Calculated properties

hybrid DFT (HSE06) run on N_O in amorphous In-Ga-Zn-O (In:Ga:Zn = 2:3:1), at an O site originally bonded to Ga at 1.84 Å, Ga at 1.87 Å, In at 2.07 Å (remark: a learned potential made the glass; not checked against measurements, and a related check on crystals missed; one site in one model) finished: transition level above valence band (+1/-1) = 1.33 eV
G₀W₀@r2SCAN + r2SCAN relaxation energies run on A-type La2O3, C on the O site (C_O), on the 1a site with 6 La + 6 O neighbours at a mean 2.94 Å (remark: r2SCAN misplaces the host's 4f levels; an unsure finite-size correction; the host's gap may be too narrow; not converged with the cell's size; not checked against measurements) finished: transition level above valence band (+6/+4) = 1.98 eV
hybrid DFT (HSE06) run on HfZrO4 in P2_1, C on the Hf site (C_Hf), an ordered alloy (remark: the carriers may be the host's own; a charge may not be stable; the host's gap may be too narrow) finished: transition level above valence band (+2/0) = 0.96 eV, transition level below conduction band (+2/0) = 4.79 eV
rev-vdW-DF2 run on Pt_Se point defect in suspended monolayer 2H-MoSe2 (remark: such values missed their lab check) finished: transition level above valence band (0/-1) = 1.59 eV, transition level below conduction band (0/-1) = -0.10 eV, transition level relative to the vacuum level (0/-1) = -3.94 eV
hybrid DFT (HSE06) run on alpha-Al2O3 in R-3c, Re on the Al site (Re_Al) (remark: spin-orbit coupling matters here, and is left out; less sure for a partly filled d or f shell; the host's gap may be too narrow) finished: transition level above valence band (0/-1) = 6.05 eV, transition level below conduction band (0/-1) = 2.06 eV, transition level above valence band (-1/-2) = 7.12 eV, transition level below conduction band (-1/-2) = 0.99 eV
hybrid DFT (HSE06) run on interstitial O in non-crystalline In-Ga oxide of metal ratio In:Ga = 1:2, at a site where it rests at charge 0 as a peroxide ion, with O bonded to Ga at 1.95 Å, In at 2.31 Å, In at 2.54 Å, and O bonded to In at 2.19 Å, In at 2.22 Å, In at 2.49 Å (remark: a learned potential made the glass; not checked against measurements, and a related check on crystals missed; one site in one model) finished: transition level above valence band (0/-2) = 1.48 eV
hybrid DFT (HSE06) run on zinc-blende GeSi in F-43m, Ag on Si's site (remark: less sure for a partly filled d or f shell) finished: transition level above valence band (+1/0) = 0.24 eV, transition level below conduction band (+1/0) = 0.85 eV, transition level above valence band (0/-1) = 0.61 eV, transition level below conduction band (0/-1) = 0.48 eV
DD-RSH-CAM run on cubic Sc2O3 in Ia-3, B on Sc's site, on the 24d site with 6 O neighbours at a mean 2.12 Å (remark: the carriers may be the host's own; a charge may not be stable; the host's gap may be too wide) finished: transition level above valence band (+4/+2) = 1.67 eV, transition level below conduction band (+4/+2) = 5.61 eV
DFT (r2SCAN) run on interstitial O in non-crystalline In-Zn oxide of metal ratio In:Zn = 5:1, mean over sites (remark: a learned potential made the glass; not checked against measurements, and a related check on crystals missed) finished: transition level above valence band (0/-2) = 0.54 eV
dielectric-dependent range-separated hybrid r2SCAN run on substitutional Mo on the Pt site in freestanding 1T-PtSe2 monolayer (remark: such values missed their lab check) finished: transition level above valence band (+1/0) = 0.74 eV, transition level below conduction band (+1/0) = 1.74 eV, transition level relative to the vacuum level (+1/0) = -5.70 eV, transition level above valence band (0/-1) = 1.54 eV, transition level below conduction band (0/-1) = 0.93 eV, transition level relative to the vacuum level (0/-1) = -4.90 eV
hybrid DFT (HSE06) run on β-Ga2O3, H–F complex (H_i–F_O), in its lowest form at each charge (remark: the pair may not be bound; not checked against measurements) finished: transition level above valence band (+2/0) = 3.85 eV, pressure coefficient of the transition level's height above the valence band (+2/0) = 9 meV/GPa, pressure coefficient of the transition level's depth below the conduction band (+2/0) = 38 meV/GPa
r2SCAN with HSE06 band edges run on rhombohedral YOF, Ru on the Y site (Ru_Y) (remark: less sure for a partly filled d or f shell; the host's gap may be too narrow) finished: transition level above valence band (0/-1) = 3.60 eV, transition level below conduction band (0/-1) = 3.04 eV, transition level above valence band (-1/-2) = 4.51 eV, transition level below conduction band (-1/-2) = 2.12 eV, transition level above valence band (-2/-3) = 5.31 eV, transition level below conduction band (-2/-3) = 1.33 eV
hybrid DFT (HSE06) run on O_B–V_N complex in free-standing monolayer h-BN (remark: the same atoms are lower as another defect; such values missed their lab check) finished: transition level above valence band (0/-1) = 5.09 eV, transition level relative to the vacuum level (0/-1) = -1.48 eV
r2SCAN+rVV10 on r2SCAN geometries run on extra calcium atom in a bond-switched, ordinary-density glassy SiO2 model, mean over cells' lowest sites (remark: not checked against measurements; the glass is a bond-switching model) finished: transition level above valence band (+2/0) = 3.83 eV
hybrid DFT (HSE06) run on monoclinic HfO2 in P2_1/c, Rh on the Hf site (Rh_Hf) (remark: less sure for a partly filled d or f shell; the carriers may be the host's own; a charge may not be stable; the host's gap may be too narrow) finished: transition level above valence band (+3/+1) = 0.46 eV, transition level below conduction band (+3/+1) = 5.22 eV
G₀W₀@r2SCAN + r2SCAN relaxation energies run on monoclinic ZrO2 in P2_1/c, Mo interstitial defect (Mo_i) (remark: a lower state may be missing; less sure for a partly filled d or f shell; an unsure finite-size correction; the host's gap may be too narrow; not converged with the cell's size; not checked against measurements) finished: transition level above valence band (+6/+5) = 0.57 eV, transition level above valence band (+5/+4) = 1.58 eV, transition level above valence band (+4/+3) = 1.94 eV